DFT results

HSE06 predicts that Zn_Ga in zincblende AsGa (atoms exchanged with reservoirs of the pure elements) (remark: not checked against measurements) has a formation energy with Fermi level in mid gap of 0.40 eV, a most stable charge with Fermi level in mid gap of -1 e and a formation energy with Fermi level at valence band top (charge -1) of 1.07 eV. HSE06 on r2SCAN geometries gives an O atom (bonded to 3 Ga; 3.49 Å from the defect) at interstitial H (charge -1; as H on metal; nearest metals In at 1.8 Å, In at 2.0 Å, Ga at 2.8 Å, In at 3.1 Å and Zn at 3.2 Å) in amorphous In-Ga-Zn oxide (In:Ga:Zn = 2:2:1) (remark: such values missed their lab check; a learned potential made the glass; usually not the lowest form at this charge) a quadrupole coupling C_Q of ¹⁷O of 6.16 MHz. r2SCAN-D4//ωB97X-D3(BJ) predicts that the Mo(CO)₄ + N₂ dissociation channel of the isolated Mo(CO)₄(N₂) molecule (remark: not checked against measurements) has a bond dissociation energy at 0 K of 0.93 eV. harmonic transition-state theory on r2SCAN+rVV10//rev-vdW-DF2 predicts that the reaction CH2CH* → CH2* + CH* on Si-terminated PtSi(011) (axes b < a < c) (remark: the same calculation in rev-vdW-DF2 missed its lab check on barriers) has a log10 of the forward rate constant in s⁻¹ (200 °C) of -11.2, a log10 of the forward rate constant in s⁻¹ (300 °C) of -7.2 and a log10 of the forward rate constant in s⁻¹ (400 °C) of -4.4.